First-principles data

| Crystal | Symmetry | Theory | Attenuation length at a wavelength of 30.4 nm from time-dependent DFT [nm] | Attenuation length at a wavelength of 58.4 nm from time-dependent DFT [nm] | R(30.4 nm) from TDDFT [%] | R(58.4 nm) from TDDFT [%] |
|---|---|---|---|---|---|---|
| hexagonal Mg₂AlB₆ | P6/mmm | DFT-r2SCAN | 99.7 | 14.1 | 0.42 | 20.4 |
| trigonal MoRe₃B₄ | P3̄m1 | DFT-r2SCAN | 26.1 | 4.9 | 0.50 | 48.6 |
| orthorhombic Re₂IrB₆ | Cmcm | DFT-r2SCAN | 29.6 | 5.3 | 1.26 | 46.7 |
| hexagonal MoTc₂C₂ | P6̄m2 | DFT-r2SCAN | 15.7 | 4.7 | 0.62 | 34.8 |
| trigonal MgAl₂Si₂ | P3̄m1 | DFT-r2SCAN | 486.4 | 193.1 | 0.09 | 2.8 |
| cubic BaB₆ | Pm3̄m | DFT-r2SCAN | 54.2 | 8.7 | 1.02 | 10.9 |
| triclinic Gd₂Mo₄O₁₅ | P1̄ | DFT-r2SCAN | 18.3 | 12.2 | 0.64 | 3.7 |
| monoclinic Li₂Mn₂N₃ | C2/m | DFT-r2SCAN | 23.8 | 10.0 | 0.53 | 10.0 |
| La3CrS6 | Pnnm | DFT-r2SCAN | 59.8 | 10.8 | 0.73 | 7.8 |
| monoclinic Sr₂InIrO₆ | C2/m | DFT-r2SCAN | 14.4 | 9.1 | 2.05 | 5.8 |
| sternbergite (AgFe₂S₃) | Cmce | DFT-r2SCAN | 36.0 | 13.5 | 0.26 | 8.1 |
| hexagonal WMoC₂ | P6̄m2 | DFT-r2SCAN | 13.3 | 5.0 | 0.86 | 35.0 |
| tetragonal Be₂SiC₂ | P4₂/nmc | DFT-r2SCAN | 57.6 | 9.4 | 0.89 | 39.0 |
| MnScGaS4 | Pnma | DFT-r2SCAN | 28.7 | 18.0 | 0.34 | 8.6 |
| Tb4CO3 | P2/c | DFT-r2SCAN | 14.2 | 17.6 | 5.17 | 2 |
| rutile GeO₂ | - | DFT-r2SCAN | 16.8 | 5.3 | 1.46 | 23.8 |